Simulation summary

1. amorphous InGaZnO4 surface model (OH coverage = 6.9 nm⁻²), band of the torsion of OH bonded to Ga (one mode per cell) at the reacting site before the step O-H* + MoO2Cl2 → O-MoO2Cl* + HCl, lateral cell size 1.2 nm²: r²SCAN+rVV10 (remark: such values missed their lab check in r2SCAN+rVV10; one small patch, and a learned potential made the glass) harmonic normal-mode frequency 522 cm⁻¹, harmonic band position after H → D exchange 381 cm⁻¹
2. amorphous-phase In2O3, In atom (neighbours O at 2.13, 2.13, 2.18, 2.26, 2.32 and 2.32 Å; nearest metal In at 3.17 Å; 3.32 Å from the defect) at an O vacancy (charge +2; the missing O was bonded to 4 In; nearest metals In at 2.1 Å, In at 2.3 Å, In at 2.6 Å, In at 2.7 Å and In at 3.3 Å): r²SCAN ΔSCF (remark: not checked against measurements; a learned potential made the glass; without the cell's charged background, about 0.2 eV higher per unit of positive charge) In 3d XPS binding energy shift vs. the mean over In atoms in the defect-free film 0.39 eV